Calculated properties

[r²SCAN+rVV10] Ba2Ag2HfSe5 (space group C2/m): one-dimensional rms displacement of Ag atoms at 298 K = 0.170 Å, one-dimensional rms displacement of Ba atoms at 298 K = 0.109 Å, one-dimensional rms displacement of Hf atoms at 298 K = 0.101 Å, one-dimensional rms displacement of Se atoms at 298 K = 0.107 Å
[r2SCAN] La2Ag2O2TeSe (space group P4mm): one-dimensional rms displacement of Ag atoms at 298 K = 0.141 Å, one-dimensional rms displacement of La atoms at 298 K = 0.080 Å, one-dimensional rms displacement of O atoms at 298 K = 0.089 Å, one-dimensional rms displacement of Te atoms at 298 K = 0.098 Å, one-dimensional rms displacement of Se atoms at 298 K = 0.101 Å
[r²SCAN+rVV10] silver aluminum telluride Ag2AlTe3 (space group No. 9): one-dimensional rms displacement of Ag atoms at 298 K = 0.173 Å, one-dimensional rms displacement of Al atoms at 298 K = 0.141 Å, one-dimensional rms displacement of Te atoms at 298 K = 0.145 Å
[r2SCAN] Ti2Ag intermetallic (space group No. 139): one-dimensional rms displacement of Ti atoms at 298 K = 0.074 Å, one-dimensional rms displacement of Ag atoms at 298 K = 0.089 Å
[r²SCAN+rVV10] PdSe6Br2 (space group No. 2): one-dimensional rms displacement of Pd atoms at 298 K = 0.133 Å, one-dimensional rms displacement of Se atoms at 298 K = 0.147 Å, one-dimensional rms displacement of Br atoms at 298 K = 0.158 Å
[r2SCAN] Sr5(PO4)3Cl (space group P63/m): one-dimensional rms displacement of Sr atoms at 298 K = 0.088 Å, one-dimensional rms displacement of P atoms at 298 K = 0.074 Å, one-dimensional rms displacement of O atoms at 298 K = 0.108 Å, one-dimensional rms displacement of Cl atoms at 298 K = 0.108 Å
[r2SCAN] gadolinium zinc aluminum sulfide Gd3ZnAlS7 (space group No. 173): one-dimensional rms displacement of Gd atoms at 298 K = 0.094 Å, one-dimensional rms displacement of Zn atoms at 298 K = 0.124 Å, one-dimensional rms displacement of Al atoms at 298 K = 0.089 Å, one-dimensional rms displacement of S atoms at 298 K = 0.094 Å
[r²SCAN+rVV10] cubic strontium chloride: one-dimensional rms displacement of Sr atoms at 298 K = 0.115 Å, one-dimensional rms displacement of Cl atoms at 298 K = 0.124 Å